r²SCAN gives dilute carbon-site oxygen in 211 MAX phase Ti2AlC a heat of solution at saturation of -0.14 eV and a change of volume of -5.1 Å³ per solute atom. HSE06 gives silicon-site gallium in alpha-trisilicon tetranitride (6c site (0.09, 0.83, 0.29)) (remark: further charges may be stable) an emission width at 300 K (electron capture at charge 0) of 0.65 eV. r²SCAN gives the tetragonal ZrP2S6 (201) surface [#84] (S termination above S) a work function of 5.71 eV. r²SCAN gives lanthanum dissolved at low concentration in tetragonal Cu3Ag [#123] (remark: it replaces Ag; with a chemical potential of 0.0 eV for the replaced atom) a heat of solution from its element of 0.89 eV. r²SCAN predicts that the tetragonal Ti2Pt2AlSb (101) surface [#122] (TiSb termination above Pt, from the bulk band edges) has an ionization potential of 4.57 eV. HSE06 gives interstitial carbon (C_i) diffusion in diamond-cubic germanium (neutral, unpaired electrons: 2) a migration barrier (in all three dimensions) of 0.58 eV. r²SCAN predicts that the (100) surface of MnSn2 [I4/mcm] (ending in Sn over Mn) has a tensile surface stress averaged over directions of 0.3 N/m. HSE06 gives the orthorhombic MgGaVO4 (101) surface [#74] (half a layer of O termination above Ga, from the bulk band edges) an ionization potential of 6.86 eV. HSE06 gives the monoclinic K3GaTe3 (100) surface [#14] (KTe termination above K, from the bulk band edges) an ionization potential of 4.44 eV. r²SCAN predicts that the (110) surface of HfRh3 [Pm-3m] (ending in half a plane of Rh over HfRh) has an outer atoms move out from slab middle (Rh) of -0.17 Å. r²SCAN with HSE06 band edges gives selenium-site fluorine in monoclinic MgZn2Se3 [#9] (4a site at (0.37, 0.41, 0.12)) a transition level above valence band (+1/-1) of 2.19 eV and a transition level below conduction band (+1/-1) of 0.60 eV. r²SCAN+U predicts that the (010) surface of Cs3MnO3 [P-1] (ending in Cs over Cs and 2 O) (remark: The ionisation energy lies outside the usual range, so it may be wrong) has a tensile surface stress averaged over directions of 0.2 N/m. r²SCAN with HSE06 band edges gives germanium-site arsenic in monoclinic GeNb2O6 [#9] (under the most favorable growth conditions for the defect) (remark: further charges may be stable) a formation energy with Fermi level at valence band top (charge +1) of -0.88 eV and a formation energy with Fermi level at valence band top (charge 0) of 1.46 eV. r²SCAN predicts that Ge and Ta on each other's sites in Ta5Ge3 [I4/mcm] (charge: 0) has an energy to exchange two nearby atoms of 3.63 eV. HSE06 gives the orthorhombic ZnAlCrS4 (101) surface [#74] (half a layer of Al termination above Zn, from the bulk band edges) an electron affinity of 3.07 eV. r²SCAN predicts that the cubic Y3ScO6 (111) surface [#206] (3 O termination above 3 O and 3 O) has an outer atoms move out from slab middle (O) of -0.07 Å.